First-principles data

We ran B3LYP-D4/C-PCM with no outer waters on aqueous [Ba(C2H3O2)(H2O)8]⁺ (tricapped trigonal prismatic, singlet, ligand bound by 1 carboxyl O; ligand, in any protonation state: acetate) and found that its O-H bond length of the most positive H is 0.970 Å, its zero-point energy is 619.3 kJ/mol and its coordination number of Ba is 9.
We ran B3LYP-D4/C-PCM with no outer waters on [Sn(C₂H₇NO)(OH)(H₂O)]+ (solvent: water) (distorted seesaw, singlet, ligand bound by 1 alcohol OH and 1 amine N, protonated at coordinated alcohol O; ligand, in any protonation state: ethanolamine) and found that its O-H bond length of the most positive H is 0.972 Å, its zero-point energy is 360.2 kJ/mol and its coordination number of Sn is 4.
We ran B3LYP-D4/C-PCM with no outer waters on aqueous [Cr(CH3N5)(OH)2(H2O)3]⁺ (octahedral, quartet, ligand bound by 1 ring N, protonated at ring N; ligand, in any protonation state: 5-aminotetrazolate) and found that its O-H bond length of the most positive H is 0.972 Å, its zero-point energy is 438.1 kJ/mol and its coordination number of Cr is 6.
We ran B3LYP-D4/C-PCM with no outer waters on [InBr₂(H₂O)₄]+ (solvent: water) (octahedral, singlet) and found that its O-H bond length of the most positive H is 0.974 Å, its zero-point energy is 261.7 kJ/mol and its coordination number of In is 6.
We ran B3LYP-D4/C-PCM with no outer waters on Pt(NH₂OH)₂(H₂O)₂²⁺ (aq) (square planar, singlet, ligand bound by 2 amine N, protonated at O on N ×2; ligand, in any protonation state: hydroxylamine) and found that its O-H bond length of the most positive H is 0.975 Å, its zero-point energy is 366.9 kJ/mol and its coordination number of Pt is 4.
We ran B3LYP-D4/C-PCM with no outer waters on aqueous [Ti(C6H6O7)(OH)(H2O)2] (distorted octahedral, doublet, ligand bound by 1 alcohol OH and 2 carboxyl O, protonated at carboxyl O and coordinated alcohol O; ligand, in any protonation state: citrate) and found that its O-H bond length of the most positive H is 0.971 Å, its zero-point energy is 503.0 kJ/mol and its coordination number of Ti is 6.
When aqueous-phase [Cu(C₆H₆NO₆)(H₂O)₂]− (octahedral, doublet, ligand bound by 1 amine N and 3 carboxyl O; ligand, in any protonation state: nitrilotriacetate) is calculated with B3LYP-D4/C-PCM with no outer waters, the O-H bond length of the most positive H is 0.972 Å, the zero-point energy is 469.5 kJ/mol and the coordination number of Cu is 6.
When aqueous [TiO(C2H4NO2)2(OH)]⁻ (distorted octahedral, singlet, ligand bound by 2 amine N and 2 carboxyl O; ligand, in any protonation state: glycinate) is calculated with B3LYP-D4/C-PCM with no outer waters, the O-H bond length of the most positive H is 0.968 Å, the zero-point energy is 410.1 kJ/mol and the coordination number of Ti is 6.
When aqueous [WF4(H2O)2] (octahedral, triplet) is calculated with B3LYP-D4/C-PCM with no outer waters, the O-H bond length of the most positive H is 0.974 Å, the zero-point energy is 151.6 kJ/mol and the coordination number of W is 6.
We ran B3LYP-D4/C-PCM with no outer waters on [GeF(OH)(H₂O)₂] dissolved in water (seesaw, singlet) and found that its O-H bond length of the most positive H is 0.972 Å, its zero-point energy is 161.6 kJ/mol and its coordination number of Ge is 4.
We ran B3LYP-D4/C-PCM with no outer waters on [Pb(HPO₄)(H₂O)₄] dissolved in water (roughly square pyramidal, singlet, ligand bound by 1 phosphoryl O, protonated at phosphoryl O; ligand, in any protonation state: phosphate) and found that its O-H bond length of the most positive H is 0.972 Å, its zero-point energy is 326.4 kJ/mol and its coordination number of Pb is 5.
When aqueous [As(C2O4)(OH)2]⁻ (seesaw, singlet, ligand bound by 2 carboxyl O; ligand, in any protonation state: oxalate) is calculated with B3LYP-D4/C-PCM with no outer waters, the O-H bond length of the most positive H is 0.972 Å, the zero-point energy is 137.1 kJ/mol and the coordination number of As is 4.
We ran B3LYP-D4/C-PCM with no outer waters on [Ge(C₆H₄O₂)₂(OH)₂]2− in water (octahedral, singlet, ligand bound by 4 phenolic O; ligand, in any protonation state: catecholate) and found that its O-H bond length of the most positive H is 0.967 Å, its zero-point energy is 528.5 kJ/mol and its coordination number of Ge is 6.
We ran B3LYP-D4/C-PCM with no outer waters on [TaO(C₆H₄O₂)(OH)₃]2− in water (octahedral, singlet, ligand bound by 2 phenolic O; ligand, in any protonation state: catecholate) and found that its O-H bond length of the most positive H is 0.968 Å, its zero-point energy is 332.2 kJ/mol and its coordination number of Ta is 6.
We ran B3LYP-D4/C-PCM with no outer waters on [WO₂F₂(OH)₂]3− in water (octahedral, doublet) and found that its O-H bond length of the most positive H is 0.968 Å, its zero-point energy is 87.4 kJ/mol and its coordination number of W is 6.